When CdZn3S2Te2 in Pm is calculated with DFT-HSE06, the atomic volume is 25.7 Å3/atom.
When RbNbSe3 in Cmc21 is calculated with PET-OMat-S (machine-learned potential), the heat of formation is -0.94 eV/atom.